First-principles data

amorphous multicomponent oxide with In, Ga and Zn cations in a mole ratio of 2:3:1, In atom (bonded to 6 O at 2.08 to 2.35 Å), pristine structure from quench run 3 by HSE06 on r2SCAN geometries (remark: such values missed their lab check, which had only other elements; a learned potential made the glass) -> ¹¹⁵In C_Q 206 MHz
4H-silicon carbide, mercury substituting for silicon, 4H polytype, charge 0, spin 1, on the hexagonal site of Si, about Cs symmetry, nucleus: C with 3 Si at 1.84 to 1.85 Å and 1 Hg at 2.21 Å, with the most spin by HSE06 -> ¹³C hyperfine A-tensor eigenvalue closest to zero -1.03 MHz, ¹³C hyperfine principal value A<sub>2</sub> (intermediate in magnitude) -3.16 MHz, largest-magnitude principal value of the ¹³C hyperfine tensor 55.9 MHz, core spin-polarisation contribution to the ¹³C Fermi contact term -23.5 MHz
second transition state in the aqueous cleavage of the Si-O bond of Si(CH2SiH3)(OH)2-OSiH3 (a cluster model of a low-k film or a silane's monolayer) by water (helped by H3PO4), 3 further explicit waters, etchant at 1 mol/L, associative path; at this point: Si-O breaks and H transfer by ωB97M-V/SMD//B3LYP-D4 -> WBI of the Si–O bond to the leaving group 0.34, central Si atomic charge (IAO) 1.78 e, IAO partial charge of the leaving oxygen atom -0.84 e
the first intermediate in the aqueous cleavage of the Si-Si bond of Si(SiH3)(OH)2-SiH3 (a cluster model of silicon) by OH⁻, 4 further explicit waters, etchant at 1 mol/L, associative path; at this point: adduct by ωB97M-V/SMD//B3LYP-D4 -> Si–Si(leaving group) Wiberg bond index 0.89, central Si atomic charge (IAO) 1.12 e, IAO partial charge of the leaving silicon atom 0.27 e